[LC-ωPBE-D3(BJ)/SMD//B3LYP-D4] breaking of the Si-O bond in a cluster model of SiO2, Si(OSiH3)3-OH, by aqueous H2O2 along a pathway that preserves the latter's O-O bond, explicit solvation by 3 further H2O, 1 mol dm⁻³ etchant, by an associative mechanism (remark: this method missed its lab check): activation free energy at 25 °C (largest rise from the reactants or any earlier minimum) = 86.9 kJ mol⁻¹, lg(k/s⁻¹) per bond from Eyring theory at 25 °C and c(etchant) = 1 mol/L = -2.4
[ωB97M-V/SMD//B3LYP-D4] Si-O bond breaking by HF(aq) plus H3O⁺(aq) in SiO2 modeled as a Si(OSiH3)F2-OSiH3 cluster, reactants plus 3 explicit H2O, preformed etchant complex conc. 1 M, associative mechanism (remark: this method missed its lab check): activation free energy at 25 °C (largest rise from the reactants or any earlier minimum) = 47.5 kJ mol⁻¹, log10 of the Eyring rate constant per bond (s⁻¹) at 25 °C and 1 M preassociated etchant = 4.5
[ωB97M-V/C-PCM//B3LYP-D4] aqueous cleavage of the Sn-O bond of Sn(OH)3-OZn(OH)(H2O)2 (a cluster model of an oxide of In, Ga, Zn or Sn, such as IGZO or ITO) by HF, plus 3 explicit H2O, etchant conc. 1 M, route beginning with attachment of the incoming group to the metal (remark: this method missed its lab check; the metal has fewer neighbors than in many solids, so may react far more easily than its film; the metal may hold too few waters; ωB97M-V's barriers on metals are below measured ones; forms with a further bridge, which can be much lower, were left out): activation free energy at 25 °C (largest rise from the reactants or any earlier minimum) = 70.5 kJ mol⁻¹, lg(k/s⁻¹) per bond from Eyring theory at 25 °C and c(etchant) = 1 mol/L = 0.4
[r2SCAN-D4/SMD//B3LYP-D4] aqueous cleavage of the Si-O bond of Si(CH3)3-OSi(OH)3 (a cluster model of a silylated oxide or low-k film) by water (helped by acetic acid), direct reaction in 1 M etchant without forming an adduct, 3 extra explicit solvent waters (remark: this method missed its lab check): activation free energy at 25 °C (largest rise from the reactants or any earlier minimum) = 86.4 kJ mol⁻¹, lg(k/s⁻¹) per bond from Eyring theory at 25 °C and c(etchant) = 1 mol/L = -2.3
[PBE0-D3(BJ)/SMD//B3LYP-D4] aqueous reaction Si(NH2)2NH(SiH2NH)2 (ring cluster model of silicon nitride) + H3O⁺ with acid hydrolysis of the Si–N bond at Si(NH2)2-NH, explicit solvation by 3 further H2O, 1 mol dm⁻³ etchant, by an associative mechanism (remark: this method missed its lab check; probably overstates the barrier, as another protonated group would leave first; another path, with a much lower barrier, may be taken instead; ωB97M-V's Si-N barriers are far below those from measured etch rates): activation free energy at 25 °C (largest rise from the reactants or any earlier minimum) = 59.7 kJ mol⁻¹, lg(k/s⁻¹) per bond from Eyring theory at 25 °C and c(etchant) = 1 mol/L = 2.3
[r2SCAN-D4/SMD//B3LYP-D4] the aqueous cleavage of the Si-Si bond of SiH2F-SiH3 (a cluster model of silicon) by OH⁻, 3 further explicit waters, etchant at 1 mol/L, associative path (remark: this method missed its lab check; rough, as its top isn't a saddle): activation free energy at 25 °C (largest rise from the reactants or any earlier minimum) = 35.1 kJ mol⁻¹, lg(k/s⁻¹) per bond from Eyring theory at 25 °C and c(etchant) = 1 mol/L = 6.6
[ωB97M-V/C-PCM//B3LYP-D4] scission of the Si–N bond in a corner SiF-NH moiety of the Si4(NH)6 cage, a molecular model of silicon nitride with H substituents at the remaining corners, by aqueous OH⁻, explicit solvation by 3 further H2O, 1 mol dm⁻³ etchant, by an associative mechanism (remark: this method missed its lab check; ωB97M-V's Si-N barriers are far below those from measured etch rates): activation free energy at 25 °C (largest rise from the reactants or any earlier minimum) = 51.3 kJ mol⁻¹, lg(k/s⁻¹) per bond from Eyring theory at 25 °C and c(etchant) = 1 mol/L = 3.8
[LC-ωPBE-D3(BJ)/SMD//B3LYP-D4] water-induced Ge–Si bond scission in aqueous GeH3-SiH3 (a molecular model of SiGe), +3 explicit H2O, pure H2O, direct, no adduct (remark: this method missed its lab check; ωB97M-V's barriers for Ge and SiGe are far above those from measured etch rates): activation free energy at 25 °C (largest rise from the reactants or any earlier minimum) = 207.3 kJ mol⁻¹, base-10 logarithm of the per-bond Eyring rate (s⁻¹) in neat water at 25 °C = -23.5
[ωB97M-V/SMD//B3LYP-D4] Si–O bond cleavage in SiF3-OSiF3 (a cluster model of SiO2) by HF in aqueous solution, explicit solvation by 3 further H2O, 1 mol dm⁻³ etchant, by an associative mechanism (remark: this method missed its lab check): activation free energy at 25 °C (largest rise from the reactants or any earlier minimum) = 22.7 kJ mol⁻¹, lg(k/s⁻¹) per bond from Eyring theory at 25 °C and c(etchant) = 1 mol/L = 8.8, per-bond log_10(k_TST/L mol⁻¹ s⁻¹) at 25 °C in the dilute limit = 8.8
[LC-ωPBE-D3(BJ)/SMD//B3LYP-D4] wet-etch step in which HF2⁻(aq) breaks the Si-Si bond of SiH(GeH3)2-SiH3 (cluster model of SiGe), explicit solvation by 3 further H2O, 1 mol dm⁻³ etchant, by an associative mechanism (remark: this method missed its lab check): activation free energy at 25 °C (largest rise from the reactants or any earlier minimum) = 136.5 kJ mol⁻¹, lg(k/s⁻¹) per bond from Eyring theory at 25 °C and c(etchant) = 1 mol/L = -11.1
[PBE0-D3(BJ)/SMD//B3LYP-D4] aqueous cleavage of the Hf-N bond of Hf(NH2)3-NHHf(NH2)3 (a cluster model of a nitrogen-rich nitride of Hf) by HCl, reactants plus 3 explicit H2O, preformed etchant complex conc. 1 M, incoming group attaches to the metal first (remark: this method missed its lab check; rough, as its top isn't a saddle; the metal has fewer neighbors than in many solids, so may react far more easily than its film; the metal may hold too few waters; ωB97M-V's barriers on metals are below measured ones; forms with a further bridge, which can be much lower, were left out): activation free energy at 25 °C (largest rise from the reactants or any earlier minimum) = 50.2 kJ mol⁻¹, log10 of the Eyring rate constant per bond (s⁻¹) at 25 °C and 1 M preassociated etchant = 4.0
[ωB97M-V/C-PCM//B3LYP-D4] aqueous cleavage of the Ge-F bond of [GeF5-F]²⁻ by water (helped by HF), extra explicit H2O: 3, etchant: 1 mol/L, mechanism: dissociative (remark: this method missed its lab check; continuum solvation is poor at so high a charge): activation free energy at 25 °C (largest rise from the reactants or any earlier minimum) = 88.3 kJ mol⁻¹, lg(k/s⁻¹) per bond from Eyring theory at 25 °C and c(etchant) = 1 mol/L = -2.7
[ωB97M-V/C-PCM//B3LYP-D4] aqueous-phase HCl attack cleaving the Hf–N linkage of the Hf(OH)3-NH2 cluster representing an oxidized hafnium nitride surface, reactants plus 3 explicit H2O, preformed etchant complex conc. 1 M, incoming group attaches to the metal first (remark: this method missed its lab check; the metal has fewer neighbors than in many solids, so may react far more easily than its film; the metal may hold too few waters; ωB97M-V's barriers on metals are below measured ones): activation free energy at 25 °C (largest rise from the reactants or any earlier minimum) = 66.1 kJ mol⁻¹, log10 of the Eyring rate constant per bond (s⁻¹) at 25 °C and 1 M preassociated etchant = 1.2
[ωB97M-V/C-PCM//B3LYP-D4] Si–Si bond scission by OH⁻ in water for the silicon model cluster SiH(OH)2–SiH3, explicit solvation by 3 further H2O, 1 mol dm⁻³ etchant, by an associative mechanism (remark: this method missed its lab check): activation free energy at 25 °C (largest rise from the reactants or any earlier minimum) = 39.2 kJ mol⁻¹, lg(k/s⁻¹) per bond from Eyring theory at 25 °C and c(etchant) = 1 mol/L = 5.9
[r2SCAN-D4/SMD//B3LYP-D4] breaking of the Si–O bond by an aqueous OH⁻ ion in a Si(NH2)2(OH)-OSiH3 cluster representing silicon oxynitride, explicit solvation by 3 further H2O, 1 mol dm⁻³ etchant, by an associative mechanism (remark: this method missed its lab check): activation free energy at 25 °C (largest rise from the reactants or any earlier minimum) = 54.6 kJ mol⁻¹, lg(k/s⁻¹) per bond from Eyring theory at 25 °C and c(etchant) = 1 mol/L = 3.2
[ωB97M-V/SMD//B3LYP-D4] water-induced Si–Ge bond scission in aqueous Si(GeH3)(OH)2-GeH3 (a molecular model of SiGe), extra explicit H2O: 3, medium: pure water, mechanism: direct with no adduct, not the lowest path found (remark: this method missed its lab check; ωB97M-V's barriers for Ge and SiGe are far above those from measured etch rates): activation free energy at 25 °C (largest rise from the reactants or any earlier minimum) = 82.7 kJ mol⁻¹